Simulation summary

Mg₆Bi₂N (Fm3̄m), neutral Mg vacancy, 36-atom cell by r2SCAN => mean outward shift of the defect site's first shell of neighbours 0.288 Å, largest shift of a host atom 0.288 Å
TaNi₉Sb₂ (P4/mmm), neutral Ni vacancy (site 1 of 4), 48-atom cell by r2SCAN => mean outward shift of the defect site's first shell of neighbours -0.018 Å, largest shift of a host atom 0.064 Å
K₂Ag₂ZrS₄ (C2), neutral Zr vacancy, 36-atom cell by PBEsol => mean outward shift of the defect site's first shell of neighbours -0.044 Å, largest shift of a host atom 0.260 Å
Cs4AsI (R-3m), neutral As vacancy, 24-atom cell by r2SCAN => mean outward shift of the defect site's first shell of neighbours 0.210 Å, largest shift of a host atom 0.229 Å
LiCa₂NTe (P4/mmm), neutral Li vacancy, 30-atom cell by r2SCAN => mean outward shift of the defect site's first shell of neighbours 0.272 Å, largest shift of a host atom 0.272 Å
Ir₂Rh₃ (P1̄), neutral Ir vacancy (next to 5 Ir and 7 Rh), 30-atom cell by r2SCAN => mean outward shift of the defect site's first shell of neighbours -0.035 Å, largest shift of a host atom 0.062 Å
WMo₃Cu₂Al₁₀ (Cmmm), neutral Cu on the Mo site (next to 12 Al), 32-atom cell by r2SCAN => mean outward shift of the defect site's first shell of neighbours -0.001 Å, largest shift of a host atom 0.059 Å
In6Ga2Te3Se5 (P3m1), neutral In vacancy (site 3 of 6), 48-atom cell by rVV10 => mean outward shift of the defect site's first shell of neighbours -0.262 Å, largest shift of a host atom 0.609 Å
La8AsSe4S3 (R-3m), neutral La vacancy (next to 1 As, 2 S and 3 Se), 32-atom cell by r2SCAN => mean outward shift of the defect site's first shell of neighbours 0.039 Å, largest shift of a host atom 0.097 Å
Rb2CdZn2S4 (C2/m), neutral Cd-on-Zn antisite, 36-atom cell by r2SCAN => mean outward shift of the defect site's first shell of neighbours 0.161 Å, largest shift of a host atom 0.221 Å
La₄RhO₇ (C2/m), neutral O vacancy (site 3 of 4), 36-atom cell by r2SCAN => mean outward shift of the defect site's first shell of neighbours 0.211 Å, largest shift of a host atom 0.405 Å
Sc₅As₄Se (Immm), neutral Sc vacancy (site 1 of 3), 30-atom cell by r2SCAN => mean outward shift of the defect site's first shell of neighbours 0.015 Å, largest shift of a host atom 0.062 Å
CaAuCu₄ (F4̄3m), neutral Au vacancy, 24-atom cell by r2SCAN => mean outward shift of the defect site's first shell of neighbours 0.012 Å, largest shift of a host atom 0.111 Å
Pd₂As (Cc), neutral Pd on the As site (8-fold site), 36-atom cell by r2SCAN => mean outward shift of the defect site's first shell of neighbours 0.081 Å, largest shift of a host atom 0.385 Å
CuHg₂InSe₄ (Cm), neutral In vacancy, 32-atom cell by r2SCAN => mean outward shift of the defect site's first shell of neighbours -0.133 Å, largest shift of a host atom 0.374 Å
HgZn₃S₄ (Pm), neutral Zn vacancy (site 1 of 6), 32-atom cell by r2SCAN => mean outward shift of the defect site's first shell of neighbours -0.049 Å, largest shift of a host atom 0.247 Å